Computed values

With r2SCAN+U, we obtain for AlCuLaO<sub>5</sub>Sr [Pbcm] a 5d-projected electron count per La site in the occupied bands of 1.2, a VBM-referenced center of mass of the occupied La 5d partial DOS of -3.04 eV, a 4f-projected electron count per La site in the occupied bands of 0.2, a VBM-referenced center of mass of the occupied La 4f partial DOS of -2.13 eV, a 3d-projected electron count per Cu site in the occupied bands of 9.2 and a VBM-referenced center of mass of the occupied Cu 3d partial DOS of -3.63 eV. With r2SCAN, we obtain for Ag15InAl4 [P4/mmm] an imaginary part of the interband dielectric function at 0.5 eV of 27, an imaginary part of the interband dielectric function at 0.75 eV of 27, an imaginary part of the interband dielectric function at 1 eV of 7.6, an imaginary part of the interband dielectric function at 1.25 eV of 5.5, an imaginary part of the interband dielectric function at 1.5 eV of 8.0 and an imaginary part of the interband dielectric function at 2 eV of 11. With HSE06, we obtain for Br<sub>8</sub>H<sub>2</sub>KOs [P-1] a calculated direct band gap of 1.62 eV. Calculations on LaNiPuO6 [P-31c] with r2SCAN+U yield an energy separation to the next valence band of the same spin of 0.11 eV. Calculations on Eu<sub>3</sub>FeO<sub>6</sub> [Cmc2<sub>1</sub>] with r2SCAN+U yield a magnetization of 1.07 T. With r2SCAN+rVV10, we obtain for C<sub>18</sub>H<sub>20</sub>O<sub>4</sub> [P-1] a conduction-band effective mass of 1.70 m0. With r2SCAN, we obtain for Fe<sub>2</sub>Hf<sub>3</sub>Mn [P4/mmm] a ρλ along the worst axis of 47.6 ×10⁻¹⁶ Ω m². With r2SCAN, we obtain for Ga<sub>3</sub>Ni<sub>4</sub> [R-3] a reflectance at 450 nm of 38 %, a reflectance at 550 nm of 45 %, a reflectance at 633 nm of 53 % and a reflectance at 650 nm of 54 %. Calculations on PaCuSi [P63/mmc] with r2SCAN yield a ρλ along the worst axis of 66.3 ×10⁻¹⁶ Ω m². Calculations on Ca12Au6Al [Im-3] with r2SCAN yield a CIE 1976 lightness of 82, a color coordinate a* of -5, a color parameter b* of 12 and a chroma C* of 13. Calculations on IrNi<sub>3</sub>Sc<sub>4</sub> [Pmmm] with r2SCAN yield an imaginary part of the interband dielectric function at 3 eV of 10 and an imaginary part of the interband dielectric function at 5 eV of 11. With r2SCAN, we obtain for Sr5Au2In [I4/mcm] a real dielectric function ε<sub>1</sub>(633 nm) of -6.8 and a dielectric loss factor ε″ at 633 nm wavelength of 12.